Simulation summary

formula, space group, system, theory, remark, result, observed
cubic cesium gallium chloride (Cs3GaCl6), Fm-3m, -, DFT-PBEsol, -, formation enthalpy -1.72 eV atom⁻¹, -
orthorhombic tantalum boride (Ta3B4), Immm, "(010) surface plane, 8.2 Å thick layer", DFT-PBEsol, -, WF 4.67 eV, -
trigonal Mo4S5Se3, P3m1, "tungsten substituting for molybdenum (site 1 of 4), 1 out of 12", vdW-DF, -, computed width of the largest electronic gap close to EF 0.431 eV; computed gap between the highest occupied and lowest unoccupied levels 0.431 eV, -
Al5InS2Se4, -, isolated sheet, HSE06@PBE, doubtful, E_vac − E_VBM 6.08 eV, -
FeCo2 intermetallic, -, "(0001)-oriented film, approx. thickness: 12 Å, orientation: {111} (parent cubic basis), substitution: Mn for outermost Co", DFT-PBE, doubtful, electronic DOS in a window of about ±0.2 eV centered on the Fermi energy 1.178 states/eV per atom; near-EF spin polarization -26.94 %; largest on-site spin moment 1.840 μ_B, -
Hf2CN, R-3m, "(11-20) surface, 6.4 Å film", PET-OMAD-S (machine-learned potential), -, E_surf 3.23 J/m2, -
tetragonal lead tin selenide (Pb4SnSe5), I4/mmm, "(100) surface plane, 8.6 Å thick layer", SevenNet-l3i5 (machine-learned potential), -, E_surf 0.21 J/m2, -
rhombohedral GeMg2O6Ti, R3, -, DFT-r2SCAN, -, formation enthalpy -2.82 eV atom⁻¹, -
CuInSeS, Cc, -, PET-OMat-S (machine-learned potential), -, formation enthalpy -0.46 eV atom⁻¹, -
orthorhombic titania, Pnma, "(001) surface plane, 18.1 Å thick layer", DFT (LDA), doubtful: it includes the strain energy of another functional's geometry, E_surf 1.06 J/m2, "TiO2 (rutile, P42/mnm): mean surface energy 2.2 J/m² (calorimetry)"
In2AlN2As, Cm, -, DFT-r2SCAN, -, formation enthalpy -0.33 eV atom⁻¹, -
monoclinic tungsten molybdenum telluride (W3MoTe8), Pm, "neutral vacancy on the tellurium sublattice (site 8 of 8), 24-atom supercell, elemental reference states", MACE-MPA-0 (machine-learned potential), doubtful: it includes the strain energy of another functional's geometry, formation energy 1.77 eV, -